{"compound": "PbGa₄", "space_group": "I4/m", "system": "in the Al₄Pb lattice", "method": "LDA", "density of states within about 0.2 eV of the Fermi energy [states/eV per atom]": 0.409}
{"compound": "CuV₃", "space_group": "Cmmm", "system": "in the V₃Pd lattice", "method": "LDA", "density of states within about 0.2 eV of the Fermi energy [states/eV per atom]": 1.142, "average band velocity magnitude at E_F [10⁵ m/s]": 2.584}
{"compound": "InPt₂Fe", "space_group": "P4/mmm", "method": "optB88-vdW", "remark": "not the ground state", "density of states within about 0.2 eV of the Fermi energy [states/eV per atom]": 0.771, "average band velocity magnitude at E_F [10⁵ m/s]": 3.704, "spin polarization near the Fermi level [%]": -59.35, "maximum site-projected spin moment [Bohr magnetons]": 2.946}
{"compound": "SnGaAu", "space_group": "F4̄3m", "system": "in the NiGaSn lattice", "method": "LDA (VWN)", "density of states within about 0.2 eV of the Fermi energy [states/eV per atom]": 0.253, "average band velocity magnitude at E_F [10⁵ m/s]": 11.09}
{"compound": "As₂O₂Se", "space_group": "I4/mmm", "method": "r2SCAN", "density of states within about 0.2 eV of the Fermi energy [states/eV per atom]": 0.041}
{"compound": "Mo₅W₂Nb", "space_group": "I4/mmm", "method": "LDA", "density of states within about 0.2 eV of the Fermi energy [states/eV per atom]": 0.540}
{"compound": "NiRh₂MgC", "space_group": "P4/mmm", "system": "-0.8% (110) biaxial strain", "method": "HSE06", "density of states within about 0.2 eV of the Fermi energy [states/eV per atom]": 0.079, "ΔE vs. the undeformed cell [meV/atom]": 1.868, "average in-plane stress (tensile positive) [GPa]": -3.120}
{"compound": "AlAu₂Hf", "space_group": "P6₃/mmc", "method": "rev-vdW-DF2", "density of states within about 0.2 eV of the Fermi energy [states/eV per atom]": 0.464}
{"compound": "ordered HgS₀.₂₅Se₀.₇₅", "space_group": "R3̄m", "method": "PBEsol", "remark": "doubtful", "density of states within about 0.2 eV of the Fermi energy [states/eV per atom]": 0.469}
{"compound": "anti-CdI2-type dititanium oxide", "system": "-1% [11̄00] uniaxial strain", "method": "OFR2", "density of states within about 0.2 eV of the Fermi energy [states/eV per atom]": 0.342, "average band velocity magnitude at E_F [10⁵ m/s]": 4.067, "ΔE vs. the undeformed cell [meV/atom]": 1.178, "stress along the uniaxial loading direction (positive for tension) [GPa]": -2.974}
{"compound": "ZnNiLa₂", "space_group": "Amm2", "system": "+3% (001) biaxial strain", "method": "r2SCAN", "density of states within about 0.2 eV of the Fermi energy [states/eV per atom]": 0.927, "average band velocity magnitude at E_F [10⁵ m/s]": 2.446, "ΔE vs. the undeformed cell [meV/atom]": 8.093, "average in-plane stress (tensile positive) [GPa]": 1.647}
{"compound": "Ni4GaGe3", "space_group": "Im-3m", "method": "optB86b-vdW", "density of states within about 0.2 eV of the Fermi energy [states/eV per atom]": 0.446}